Simulation summary

compound  space group  system  theory  remark  energy of substitution [eV]
In4Ga3AlSb8  Pm  Hg substituting for Ga (site 1 of 3), 1 in 6  GGA-PBEsol  -  0.57
TaTi3C4  Pm-3m  B_C defect (next to 2 Ta and 4 Ti), 1 in 16  r2SCAN meta-GGA  doubtful  0.78
Ba2Au3Si  Pmm2  Ag_Au defect (next to 2 Si), 1 in 12  HSE06 hybrid DFT  -  0.81
Mg6RhIn2  P31m  Cd substituting for In, 1 in 12  HSE06 hybrid DFT  -  0.15
LaRh6Se8  R-3  N_Se defect (3-fold site), 1 in 16  r2SCAN meta-GGA  -  1.66
Pd5Sn  R32  Au_Pd defect (next to 10 Pd and 2 Sn), 1 in 20  r2SCAN+SOC  doubtful: it includes the strain energy of another functional's geometry  0.07
MgAg2SnSe4  I-4  Bi_Sn defect, 1 in 4  GGA-PBEsol  -  1.08
ScPd5Al4  P4/mmm  W_Sc defect, 1 in 4  GGA-PBEsol  -  2.86